First-principles data

PET-OMat-S+D3(BJ) (machine-learned potential) run on NiClI (R3m, #160) finished: volume = 23 A^3/atom
HSE06@PBE run on SnOS (P2_13, #198), zirconium incorporated on the tin sublattice, substituted fraction x = 1/8 finished: calculated largest gap near E_F = 1.313 eV, calculated electronic gap between occupied and empty levels = 1.313 eV
GGA-PBEsol run on Ag2Mg4Ga2Se3S5 (P1, #1) (remark: doubtful) finished: hole effective mass (harmonic mean over directions) = 1.236 mₑ
r²SCAN run on LaRu2P2 (I4/mmm, #139) (remark: doubtful: it includes the strain energy of another functional's geometry) finished: formation energy = -1.2 eV/atom
GGA-PBEsol run on TiGeO4 (P-42_1m, #113), (001) facet, 17.6 Å thick film finished: conduction band minimum below the vacuum level = 4.3 eV
GGA-PBE run on HfZrGe2O8 (I-4m2, #119) finished: mass per unit volume = 6.255 g/cm^3, average nearest-neighbor distance = 1.828 angstrom, cell parameter a = 6.755 angstrom, unit-cell parameter c = 6.318 angstrom, mean interatomic distance between germanium and its 4 nearest neighbouring atoms = 1.765 angstrom
GGA-PBE run on HfTa2NbO8 (Imm2), (010) surface, 10.5 Å film finished: workfunction = 3.3 eV
LDA run on In2GaAs2Sb (Imm2), (010) surface, 19.3 Å film finished: IP = 4.7 eV